First-principles data

We ran ωB97M-V with measured sublimation enthalpies on the reaction RuCp2(g) + 20 O3(g) → Ru(s) + 10 CO2(g) + 5 H2(g) + 20 O2(g) (remark: this method missed its lab check) and found that its reaction enthalpy ΔH at T = 298 K is -80.19 eV.